Simulation summary

compound; space group; system; functional; remark; surface energy σ [J m⁻²]
Yb5Si3; P63/mcm; (10-11) surface, 7.1 Å film; HISS; doubtful: it includes the strain energy of another functional's geometry; 0.83
Ta5W(110); No. 123; 9.2 Å thick; r2SCAN; -; 2.67
Ba5Sr2Au2(11-20); No. 164; 4.5 Å thick; r2SCAN; -; 0.41
Ti2WRu; P4/mmm; (110) surface, 4.3 Å film; HSE06; doubtful: it includes the strain energy of another functional's geometry; 2.65
Pd3In(0001); No. 194; 11.3 Å thick; MACE-MPA-0 (machine-learned potential); -; 1.17
NbV2(10-10); No. 194; 8.7 Å thick; HSE12s; doubtful: it includes the strain energy of another functional's geometry; 2.86
V8Cr(100); No. 139; 13.3 Å thick; LDA; doubtful: it includes the strain energy of another functional's geometry; 2.87
Au6Ag5Ge(001); No. 71; 6.1 Å thick; SG4; doubtful: it includes the strain energy of another functional's geometry; 1.19
Au3Cu2Zn3; P-62m; (10-10) surface, 12.1 Å film; HSE06; doubtful: it includes the strain energy of another functional's geometry; 0.98
rock salt NpSe(110); -; 8.0 Å thick; MACE-MPA-0 (machine-learned potential); -; 1.07
RbLi2YCl6(11-20); No. 148; 6.5 Å thick; PBEsol; -; 0.21
LaTaSi3(11-20); No. 194; 12.4 Å thick; HSE06; doubtful: it includes the strain energy of another functional's geometry; 1.78
RaCa2Sb2(10-11); No. 164; 11.9 Å thick; HSE06; -; 0.38
CaZrNi2Sb2; R3m; (11-20) surface, 6.5 Å film; r2SCAN; -; 1.34
MgTi2Pt2; P4/mbm; (100) surface, 11.3 Å film; r2SCAN; -; 2.26
PdAuSn6Sb2(100); No. 5; 5.8 Å thick; r2SCAN+SOC; doubtful: it includes the strain energy of another functional's geometry; 0.36